Relaxed structures from a DFT study of an ordered monolayer of the carboxylic acid C19H38O2 (R-COOH → RCOO* + ½ H2, R = octadecyl) on bare Nb(110)

They can include metastable forms, forms that only their symmetry keeps from distorting, and reference structures, such as a clean host or a free molecule. Many lattices were held, and may come from another functional. Learned potentials proposed many of the starting structures, and made any amorphous part.

A slab (19 C, 37 H, 12 Nb and 2 O atoms), relaxed in rev-vdW-DF2 with the first 6 atoms held:
70
Lattice="0.9509 5.3791 0 -3.8036 2.6895 0 0 0 54" pbc="T T F"
Nb -1.902 1.345 1
Nb -2.853 4.034 1
Nb 0 4.034 1
Nb 0 0 3.329
Nb -0.951 2.689 3.329
Nb -1.902 5.379 3.329
Nb -0.971 6.702 5.642
Nb -2.864 4.023 5.665
Nb -0.009 4.009 5.657
Nb -0.974 2.605 7.951
Nb -1.916 5.34 7.985
Nb -2.872 7.938 7.978
O -0.555 4.307 9.319
O -3.28 5.015 9.606
C -3.114 6.395 9.772
H -1.593 1.308 10.926
C -2.776 6.908 11.149
H -2.844 8.009 11.085
C -1.407 6.552 11.713
H 0.227 3.894 11.845
H -1.379 5.489 12.012
H -2.027 3.133 12.517
H 0.108 1.815 12.906
C -2.04 2.091 12.895
C -0.729 1.825 13.627
H -2.871 2.05 13.624
H -0.752 0.819 14.089
H -0.446 3.879 14.219
C -0.471 2.881 14.702
H -2.124 5.338 14.825
H -1.333 2.91 15.395
C -2.993 5.382 15.508
H -3.022 4.404 16.027
H -2.749 7.47 16.005
C -2.782 6.496 16.533
H -0.634 6.292 16.72
H 0.139 3.858 17.2
C -1.521 6.344 17.381
H -2.258 3.064 17.848
H -1.555 5.376 17.919
C -2.292 2.098 18.39
H -0.144 1.923 18.609
H -2.234 7.53 19.042
C -1.04 1.967 19.257
H -0.859 4.072 19.714
H -1.07 1.002 19.8
C -0.89 3.109 20.261
H -2.546 5.657 20.522
H -1.794 3.154 20.899
C 0.348 3 21.152
H 0.479 5.109 21.608
H 0.323 2.036 21.698
C 0.458 4.146 22.156
H -1.2 6.759 22.465
H -0.461 4.175 22.774
C -2.125 6.755 23.074
H -3.021 3.482 23.555
H -2.132 5.784 23.607
C -3.028 2.514 24.093
H -0.891 2.474 24.454
H 0.791 5.198 24.685
C -1.83 2.461 25.041
H -1.818 4.572 25.493
H -1.833 1.498 25.589
C -1.823 3.614 26.046
H 0.319 3.62 26.471
H -2.769 3.601 26.616
C -0.64 3.577 27.013
H -0.643 2.647 27.606
H -0.667 4.424 27.717

A slab (19 C, 37 H, 12 Nb and 2 O atoms), relaxed in rev-vdW-DF2 with the first 6 atoms held:
70
Lattice="0.9509 5.3791 0 -3.8036 2.6895 0 0 0 54" pbc="T T F"
Nb -1.902 1.345 1
Nb -2.853 4.034 1
Nb 0 4.034 1
Nb 0 0 3.329
Nb -0.951 2.689 3.329
Nb -1.902 5.379 3.329
Nb -0.98 6.695 5.641
Nb -2.873 4.014 5.668
Nb -0.007 4.014 5.663
Nb -1.003 2.602 7.906
Nb 0.922 5.247 8.041
Nb -1.9 5.323 7.972
O -0.512 4.292 9.407
O -3.362 4.886 9.459
C -3.127 6.258 9.783
H -2.452 2.789 11.063
C -2.737 6.393 11.232
H -1.905 5.682 11.381
H -0.298 0.427 11.613
C -3.264 2.4 11.711
H 0.218 3.333 11.846
H -1.559 4.122 13.12
H -1.941 1.623 13.231
C -2.786 2.338 13.164
H -3.201 4.392 13.716
C -2.353 3.679 13.753
H -2.638 7.286 13.795
H -0.999 2.845 15.221
C -1.846 3.56 15.191
H -0.615 5.341 15.165
H -2.638 3.111 15.823
C -1.405 4.891 15.798
H -2.252 5.606 15.773
H -0.618 1.171 17.203
C -0.891 4.763 17.232
H -0.042 4.051 17.256
C -0.451 6.094 17.842
H -1.301 6.805 17.824
H -1.679 4.31 17.866
H 0.348 2.373 19.241
H 0.923 5.253 19.288
C 0.074 5.965 19.271
C -0.434 1.917 19.881
H -1.283 2.628 19.867
H -0.71 5.511 19.91
C 0.094 1.785 21.309
H -2.86 3.763 21.323
H -2.483 6.26 21.281
H -0.687 1.329 21.949
C 0.538 3.115 21.92
H -0.312 3.827 21.904
H -2.466 2.081 23.319
C -2.74 5.673 23.349
H -1.891 4.961 23.364
H 0.281 2.529 23.988
H 0.658 5.024 23.95
C -2.295 7.003 23.96
H -1.478 3.268 25.377
H -0.915 6.156 25.395
C -1.764 6.867 25.386
C -2.271 2.814 26.005
H -3.116 3.531 25.983
H -2.544 6.407 26.024
C -1.762 2.677 27.441
H -0.918 1.962 27.46
H -0.517 4.471 27.455
C -1.324 4.009 28.049
H -2.555 2.225 28.065
H -2.16 4.727 28.077
H -0.954 3.885 29.079

A slab (38 C, 74 H, 28 Nb and 4 O atoms), relaxed in rev-vdW-DF2 with the first 14 atoms held:
144
Lattice="-9.509 2.6895 0 -0.9509 -5.3791 0 0 0 54" pbc="T T F"
Nb -2.853 -4.034 1
Nb -9.509 -1.345 1
Nb -6.656 -1.345 1
Nb -3.804 -1.345 1
Nb -0.951 -1.345 1
Nb -7.607 1.345 1
Nb -4.754 1.345 1
Nb -7.607 -2.69 3.329
Nb -4.755 -2.69 3.329
Nb -1.902 -2.69 3.329
Nb -8.558 0 3.329
Nb -5.705 0 3.329
Nb -2.853 0 3.329
Nb 0 0 3.329
Nb -5.677 -4.007 5.622
Nb -0.953 -1.32 5.628
Nb -7.606 1.322 5.605
Nb -2.839 -4.016 5.679
Nb -9.507 -1.329 5.682
Nb -6.628 -1.338 5.659
Nb -3.79 -1.336 5.676
Nb -7.64 -2.729 7.901
Nb -1.807 -2.609 7.945
Nb -0.012 -0.027 7.95
Nb -5.608 0.094 7.881
Nb -4.82 -2.648 8.034
Nb -8.42 0.051 7.972
Nb -2.746 0.11 8.003
O -3.287 -3.585 9.379
O -1.032 -3.974 9.495
O -7.605 -1.276 9.466
O -5.278 -1.191 9.575
C -2.288 -4.56 9.778
C -6.424 -1.966 9.777
H -7.041 1.334 10.533
H -2.831 -1.241 10.823
C -6.457 -2.642 11.129
H -5.586 -3.319 11.18
C -1.41 0.346 11.21
H -0.504 -0.274 11.35
C -7.742 -3.413 11.413
H -8.583 -2.702 11.519
C -2.637 -0.473 11.599
H -3.539 0.167 11.624
H -2.247 -4.152 11.876
H -6.3 -1.865 11.903
H -8.294 -0.264 12.09
H -5.86 0.347 12.484
H -3.964 -2.653 12.588
C -6.68 1.075 12.645
H -1.573 -1.85 12.873
C -2.444 -1.169 12.951
C -7.968 0.322 12.973
H -8.776 1.052 13.173
C -3.666 -1.965 13.402
H -4.522 -1.276 13.544
H -6.378 1.682 13.52
H -9.447 -1.937 13.713
H -2.178 -0.421 13.724
H -7.002 -1.331 13.979
C -7.808 -0.598 14.183
H -5.024 -4.197 14.263
H -2.613 -3.482 14.527
C -9.079 -1.347 14.577
C -3.451 -2.775 14.681
H -9.876 -0.615 14.808
H -7.457 -0.002 15.047
C -4.697 -3.555 15.104
H -5.528 -2.845 15.285
H -9.573 1.774 15.356
H -8.073 -3 15.547
H -3.135 -2.102 15.503
C -8.872 -2.268 15.779
H -5.149 -0.43 15.913
H -2.726 0.233 16.155
C -9.181 2.363 16.209
C -3.543 0.955 16.346
H -1.413 -4.972 16.461
H -8.494 -1.672 16.632
C -4.8 0.19 16.763
H -1.101 -2.585 17.003
H -5.617 0.911 16.967
H -4.151 -3.791 17.188
H -8.159 0.705 17.154
C -8.951 1.438 17.404
H -6.219 -2.069 17.57
H -3.786 -1.43 17.775
C -0.699 -1.996 17.851
C -4.593 -0.701 17.987
H -1.485 -1.26 18.11
H -8.557 2.03 18.253
C -5.85 -1.458 18.418
H -2.126 -4.252 18.649
H -6.656 -0.732 18.643
H -9.183 -0.967 18.789
H -4.229 -0.085 18.833
C -9.972 -0.232 19.044
H -6.315 1.663 19.236
H -4.828 -3.091 19.402
C -1.72 -3.664 19.497
C -5.627 -2.359 19.633
H -2.503 -2.928 19.759
H -9.572 0.359 19.891
C -6.881 -3.111 20.08
H -7.679 -2.382 20.321
H -2.199 -0.539 20.312
H -10.206 -2.641 20.425
H -5.245 -1.75 20.476
C -1.479 -4.591 20.688
H -7.344 0.013 20.906
H -4.903 0.624 21.041
C -1.784 0.051 21.153
C -5.694 1.359 21.287
H -3.515 -4.588 21.418
H -1.068 -4.002 21.53
C -6.947 0.613 21.748
H -3.208 -2.198 21.99
H -7.738 1.347 21.997
H -6.247 -3.417 22.127
H -0.75 -1.608 22.077
C -1.533 -0.871 22.345
H -8.362 -1.642 22.578
H -5.92 -1.038 22.695
C -2.779 -1.613 22.828
C -6.705 -0.301 22.95
H -3.555 -0.879 23.117
H -1.117 -0.279 23.183
C -7.959 -1.04 23.416
H -4.211 -3.866 23.685
H -1.732 -3.284 23.708
H -8.746 -0.304 23.669
H -6.299 0.297 23.79
C -2.502 -2.548 24.006
H -8.44 2.074 24.268
H -6.932 -2.688 24.364
C -3.75 -3.28 24.498
C -7.716 -1.952 24.62
H -2.06 -1.964 24.835
H -4.508 -2.567 24.864
C -8.976 -2.686 25.08
H -3.518 -3.975 25.321
H -9.76 -1.974 25.388
H -7.309 -1.35 25.454
H -7.82 2.03 25.935

A slab (38 C, 74 H, 28 Nb and 4 O atoms), relaxed in rev-vdW-DF2 with the first 14 atoms held:
144
Lattice="-9.509 2.6895 0 -0.9509 -5.3791 0 0 0 54" pbc="T T F"
Nb -2.853 -4.034 1
Nb -9.509 -1.345 1
Nb -6.656 -1.345 1
Nb -3.804 -1.345 1
Nb -0.951 -1.345 1
Nb -7.607 1.345 1
Nb -4.754 1.345 1
Nb -7.607 -2.69 3.329
Nb -4.755 -2.69 3.329
Nb -1.902 -2.69 3.329
Nb -8.558 0 3.329
Nb -5.705 0 3.329
Nb -2.853 0 3.329
Nb 0 0 3.329
Nb -2.872 -4.044 5.611
Nb -9.512 -1.362 5.627
Nb -4.773 1.333 5.644
Nb -3.844 -1.365 5.664
Nb -0.964 -1.372 5.67
Nb -6.657 -1.348 5.674
Nb -7.615 1.334 5.67
Nb -2.001 -2.803 7.904
Nb -8.646 -0.05 7.935
Nb -2.905 -0.027 7.926
Nb -0.032 0.008 7.921
Nb -7.702 -2.752 7.96
Nb -4.788 -2.751 7.977
Nb -5.678 -0.022 8.041
O -3.136 -1.683 9.334
O -7.191 0.93 9.333
O -9.426 1.36 9.553
O -5.4 -1.411 9.659
C -8.16 1.94 9.717
C -4.159 -0.785 9.793
H -9.993 -1.066 10.573
H -5.774 -3.751 10.86
C -8.844 -2.828 11.069
H -7.825 -2.398 11.051
H -2.774 0.115 11.121
C -3.818 -0.251 11.169
C -9.851 -1.741 11.444
H -1.332 -4.884 11.641
C -4.73 0.868 11.662
H -5.749 0.474 11.833
H -7.886 1.744 11.831
H -3.824 -1.106 11.878
H -0.949 -1.796 12.12
H -8.388 -0.496 12.419
H -6.13 -1.943 12.555
C -9.391 -0.913 12.641
H -4.125 -3.459 12.729
C -5.151 -3.831 12.927
C -0.83 -2.458 13
H -1.839 -2.864 13.216
C -6.028 -2.667 13.388
H -9.254 -1.57 13.522
H -7.052 -3.039 13.592
H -4.102 0.807 13.744
H -1.36 0.2 13.76
H -8.828 1.426 13.986
C -0.333 -1.656 14.203
H -6.511 -0.067 14.22
H -4.483 -1.558 14.422
C -5.504 -1.94 14.625
C -1.243 -0.498 14.611
H -2.259 -0.885 14.826
C -6.402 -0.78 15.061
H -9.715 0.35 15.067
H -7.422 -1.165 15.261
H -2.679 -3.245 15.411
H -5.397 -2.658 15.462
H -10.162 -2.048 15.62
C -1.673 -5.116 15.831
H -6.907 1.835 15.877
H -4.876 0.354 16.095
C -2.566 -3.951 16.256
C -5.895 -0.034 16.294
H -3.585 -4.33 16.469
H -0.609 -0.441 16.679
C -6.802 1.122 16.719
H -7.822 0.735 16.912
H -3.043 -1.328 17.061
H -5.787 -0.745 17.137
H -1.019 -2.825 17.267
C -2.04 -3.201 17.479
H -8.268 -1.644 17.541
H -6.231 -3.123 17.761
C -2.93 -2.034 17.907
C -7.251 -3.512 17.956
H -3.95 -2.411 18.122
H -1.928 -3.908 18.324
C -8.158 -2.356 18.383
H -9.177 -2.744 18.583
H -3.404 0.591 18.719
H -6.194 1.154 18.797
H -1.382 -0.907 18.916
C -2.402 -1.284 19.129
H -8.663 0.26 19.213
H -6.629 -1.222 19.413
C -7.648 -1.61 19.616
C -3.29 -0.118 19.561
H -4.31 -0.496 19.776
H -2.288 -1.991 19.973
C -8.55 -0.455 20.052
H -9.568 -0.842 20.256
H -4.719 -2.879 20.393
H -7.534 -2.324 20.456
H -2.692 -4.372 20.571
C -2.759 0.626 20.787
H -9.039 2.161 20.898
H -7.011 0.667 21.077
C -4.6 -3.593 21.231
C -8.03 0.284 21.285
H -5.618 -3.974 21.445
H -2.64 -0.087 21.625
C -8.922 1.441 21.732
H -0.432 -1.63 21.943
H -5.074 -0.977 22.066
H -7.916 -0.434 22.12
H -3.049 -2.472 22.24
C -4.067 -2.852 22.457
H -0.835 -4.016 22.606
H -8.321 -2.824 22.743
C -4.955 -1.692 22.903
C -8.386 2.171 22.963
H -5.972 -2.071 23.123
H -3.948 -3.566 23.295
C -10.22 -2.054 23.43
H -1.727 -5.123 23.651
H -5.455 0.931 23.748
H -8.261 1.448 23.791
H -3.403 -0.573 23.907
C -4.419 -0.952 24.129
H -1.185 -2.127 24.325
H -8.658 -0.956 24.436
C -5.317 0.206 24.566
C -9.672 -1.335 24.662
H -6.317 -0.158 24.856
H -4.299 -1.668 24.963
C -1.052 -2.872 25.127
H -2.056 -3.234 25.406
H -4.895 0.748 25.427
H -9.547 -2.066 25.483
H -0.626 -2.353 26

A slab (38 C, 74 H, 28 Nb and 4 O atoms), relaxed in rev-vdW-DF2 with the first 14 atoms held:
144
Lattice="0 8.0686 0 -6.6563 2.6895 0 0 0 54" pbc="T T F"
Nb -1.902 1.345 1
Nb -5.705 4.034 1
Nb -2.853 4.034 1
Nb 0 4.034 1
Nb -3.804 6.724 1
Nb -0.951 6.724 1
Nb -4.755 9.413 1
Nb 0 0 3.329
Nb -3.804 2.689 3.329
Nb -0.951 2.689 3.329
Nb -4.755 5.379 3.329
Nb -1.902 5.379 3.329
Nb -5.705 8.069 3.329
Nb -2.853 8.069 3.329
Nb -0.026 4.046 5.632
Nb -3.812 6.746 5.64
Nb -0.944 6.74 5.613
Nb -4.731 9.429 5.646
Nb -1.875 1.344 5.671
Nb -5.705 4.039 5.711
Nb -2.85 4.054 5.668
Nb -4.783 5.455 7.861
Nb -5.631 8.144 7.906
Nb -2.789 8.088 7.893
Nb -0.943 2.743 7.986
Nb -1.925 5.5 7.954
Nb -0.014 8.019 8.029
Nb -3.751 2.744 8.1
O -3.382 4.598 9.328
O -4.171 8.98 9.311
O -1.156 4.126 9.561
O -5.438 2.774 9.709
C -2.435 3.591 9.795
C -5.474 9.45 9.792
H -5.553 6.814 10.606
H -2.134 1.106 10.835
C -2.66 3.162 11.227
C -5.815 8.897 11.161
H -0.258 6.188 11.261
H -3.743 3.028 11.37
C -5.236 7.504 11.416
H -4.133 7.549 11.363
H -0.819 2.045 11.549
C -1.912 1.879 11.597
H -2.345 3.998 11.887
H -5.435 9.604 11.926
H -5.294 4.852 12.235
H -1.946 7.34 12.49
H -0.105 4.136 12.794
C -5.659 6.921 12.758
C -2.302 1.345 12.976
C -5.014 5.566 13.036
H -3.913 5.668 12.973
H -3.404 9.322 13.032
C -1.674 8.057 13.291
H -0.571 8.142 13.256
H -5.391 7.628 13.57
H -2.022 2.077 13.759
H -5.035 2.92 13.901
H -1.764 5.406 14.149
C -5.397 4.992 14.398
H -6.498 4.897 14.462
H -3.653 3.734 14.639
C -2.099 7.486 14.644
C -4.755 3.641 14.695
H -3.203 7.406 14.68
C -1.483 6.121 14.949
H -0.379 6.2 14.908
H -5.113 5.713 15.191
H -1.825 8.199 15.447
H -4.815 9.065 15.56
H -1.555 3.47 15.811
H -6.258 2.992 16.108
C -5.154 3.074 16.055
H -3.429 1.795 16.307
H -3.001 5.466 16.349
C -1.898 5.549 16.305
C -4.532 9.782 16.356
C -1.273 4.188 16.608
H -0.17 4.271 16.559
H -4.869 3.793 16.849
H -1.62 6.265 17.103
H -4.603 7.138 17.224
H -1.333 1.54 17.476
C -4.943 9.217 17.714
H -6.046 9.137 17.76
H -2.782 3.534 18.016
C -1.68 3.619 17.967
C -4.321 7.857 18.019
H -3.218 7.938 17.97
H -6.606 5.034 18.223
C -1.053 2.259 18.271
H -4.662 9.936 18.51
H -1.4 4.337 18.762
H -4.387 5.213 18.896
H -1.119 7.679 19.144
H -5.835 7.21 19.424
C -4.732 7.294 19.378
C -1.459 1.692 19.631
H -3.004 6.02 19.64
H -2.562 1.609 19.68
C -4.107 5.936 19.688
H -6.388 3.104 19.885
C -0.835 8.4 19.937
H -4.453 8.015 20.172
H -1.178 2.411 20.426
H -4.171 3.29 20.593
H -0.904 5.753 20.837
H -5.618 5.293 21.096
C -4.515 5.379 21.05
H -2.784 4.108 21.318
C -1.241 7.842 21.3
C -3.887 4.024 21.373
H -2.343 7.76 21.35
C -0.616 6.485 21.618
H -6.169 9.255 21.561
H -4.239 6.107 21.839
H -0.959 0.499 22.088
H -3.948 9.461 22.32
H -0.696 3.844 22.573
C -4.29 3.488 22.746
H -5.393 3.406 22.795
H -2.564 2.216 23.043
H -2.117 5.861 23.048
C -1.014 5.945 22.991
C -3.667 2.137 23.091
H -5.94 7.359 23.237
C -0.384 4.595 23.327
H -4.01 4.228 23.521
H -0.73 6.682 23.767
H -3.723 7.57 24.057
H -0.401 1.973 24.322
H -5.182 9.607 24.51
C -4.08 9.684 24.468
C -0.745 4.089 24.724
H -1.845 4.012 24.81
C -3.454 8.332 24.808
H -2.354 8.398 24.829
H -5.661 5.5 25.031
C -0.105 2.742 25.055
H -3.799 2.359 25.237
H -0.434 4.842 25.471
H -3.787 7.963 25.791
H -0.398 2.384 26.054
